Calculated properties

1. orthorhombic Hf2RuTiO8 [Cmmm]: r²SCAN magnetic moment 0.2 μB per atom